At the scalar-relativistic CCSD(T) level, an isolated neutral Ni–Tc atom pair (different orbitals for different spins, lowest state found) (remark: unlike r2SCAN's) shows a number of spin-up minus spin-down electrons with the atoms 0.6 Å apart of 1.
According to scalar-relativistic CCSD(T), an isolated pair of neutral In and Hf atoms (lowest electronic state found, spin-unrestricted) (remark: unlike r2SCAN's) has a number of spin-up minus spin-down electrons with the atoms 1.6 Å apart of 1 and a number of spin-up minus spin-down electrons with the atoms 2.4 Å apart of 1.
According to scalar-relativistic Hartree-Fock, an isolated neutral Mn–Rb atom pair (different orbitals for different spins, lowest state found) (remark: unlike r2SCAN's) has a number of spin-up minus spin-down electrons with the atoms 0.5 Å apart of 2, a number of spin-up minus spin-down electrons with the atoms 1.3 Å apart of 4, a number of spin-up minus spin-down electrons with the atoms 1.4 Å apart of 4, a number of spin-up minus spin-down electrons with the atoms 1.5 Å apart of 4, a number of spin-up minus spin-down electrons with the atoms 1.6 Å apart of 4 and a number of spin-up minus spin-down electrons with the atoms 1.8 Å apart of 6.
At the scalar-relativistic r2SCAN level, an isolated neutral C–As atom pair (different orbitals for different spins, lowest state found) shows a number of spin-up minus spin-down electrons with the atoms 0.125 Å apart of 1, a number of spin-up minus spin-down electrons with the atoms 0.15 Å apart of 1, a number of spin-up minus spin-down electrons with the atoms 0.2 Å apart of 1, a number of spin-up minus spin-down electrons with the atoms 0.25 Å apart of 1, a number of spin-up minus spin-down electrons with the atoms 0.3 Å apart of 1 and a number of spin-up minus spin-down electrons with the atoms 0.35 Å apart of 1.
According to scalar-relativistic PBE0, an isolated neutral Mo–Pd atom pair (different orbitals for different spins, lowest state found) (remark: unlike r2SCAN's) has a number of spin-up minus spin-down electrons with the atoms 0.5 Å apart of 4 and a number of spin-up minus spin-down electrons with the atoms 1.6 Å apart of 2.
At the scalar-relativistic r2SCAN level, an isolated neutral Rh–Hg atom pair (different orbitals for different spins, lowest state found) shows a number of spin-up minus spin-down electrons with the atoms 2 Å apart of 1, a number of spin-up minus spin-down electrons with the atoms 2.2 Å apart of 1 and a number of spin-up minus spin-down electrons with the atoms 2.6 Å apart of 3.